Computed values

HSE06 predicts that H_i in ordered CdSe0.5S0.5 [P-4m2] has a donor level (+/0) above Ev of 1.74 eV and a donor level (+/0) below Ec of 0.02 eV.
r2SCAN with HSE06 band edges gives N_O in GeNb2O6 [Cc] (position 4a, x/a = 0.06, y/b = 0.08, z/c = 0.29) an acceptor level (0/−) above Ev of 0.93 eV and an acceptor level (0/−) below Ec of 1.76 eV.